Computed values

crystal & symmetry & system & theory & remark & result \\
\hline
(001) Ni5Pt6Mn surface & P2/m, no. 10 & 6.5 Å film & HSE06 & - & D(E) averaged from about 0.2 eV below to about 0.2 eV above EF 0.306 states/eV per atom; DOS spin polarization near EF -9.31 %; largest on-site spin moment 4.190 Bohr magnetons \\
(110) PdY2Ca surface & P4/mmm, no. 123 & 10.0 Å film & LDA & - & work function 3.13 eV \\
ordered Hf0.25Zr0.5Ti0.25N & P4mm, no. 99 & substitutional W on the Zr site (W_Zr) (site 1 of 2), 1 in 8 & mBEEF & doubtful: it includes the strain energy of another functional's geometry & substitution energy E_sub 4.05 eV \\
CuMgAs & P6_3mc, no. 186 & - & HSE06 & - & theoretical band gap 0.41 eV \\